Simulation summary

VPt4S3Se7 (space group Cm), Bi substituting for Pt (site 4 of 4), 12.5% Bi
functional: rVV10
unit cell dimension a: 22.19 angstrom
b-axis length: 3.739 angstrom
lattice constant c: 8.386 angstrom
⟨d_NN⟩ (dopant site, 6-fold coordination): 2.825 angstrom
ΔV_atom/V_atom: 3.588 %

TaNi4Ga (space group C2/m), (010) surface, 15.5 Å film
functional: hybrid DFT (HSE06)
vacuum work function: 4.7 eV

SrMnF6 (space group R-3m, rhombohedral)
functional: DFT (PBEsol)
mean atomic volume: 12 A^3/atom

V2MoMn (space group Pmma, orthorhombic)
functional: hybrid DFT (HSE06)
calculated bandgap: 0.0 eV

ZrNiCuAl (space group P-6m2)
functional: MACE-MPA-0 (machine-learned potential)
formation enthalpy: -0.5 eV/atom

HgAl2SeTe3 (space group P1), Sb substituting for Se, 1 in 5
functional: r2SCAN+rVV10
net μ_spin per cell: 1 Bohr magnetons
maximum spin magnetic moment on a single atom: 0.329 Bohr magnetons

LaZrSi (space group P4/nmm, tetragonal), point defect Hf_Zr, substituted fraction x = 1/8
functional: optPBE-vdW
remark: doubtful: it includes the strain energy of another functional's geometry
substitutional energy: 0.1 eV

LiSc2RuO6 (space group P21/c, monoclinic), point defect Ca_Sc, substituted fraction x = 1/8
functional: DFT (PBEsol)
remark: not the ground state
net μ_spin per cell: 11 Bohr magnetons
maximum spin magnetic moment on a single atom: 1.486 Bohr magnetons

Hf5ZrN6 (space group R32, rhombohedral), neutral point defect V_Zr, pure-element reservoirs, 48-atom supercell
functional: vdW-DF2
remark: doubtful: it includes the strain energy of another functional's geometry
defect formation energy: 2.1 eV

ordered AlP0.4Sb0.6 (space group I-4m2, tetragonal), (100) facet, 4.2 Å slab
functional: mBEEF
conduction band minimum below the vacuum level: 3.8 eV

Nb2VMo (space group Fm-3m), (110) surface, 8.9 Å film
functional: DFT (PBEsol)
vacuum work function: 4.6 eV

BaIrNiSi2 (space group I-4m2, tetragonal)
functional: DFT (r2SCAN)
unit cell dimension a: 3.964 angstrom
lattice constant c: 12.84 angstrom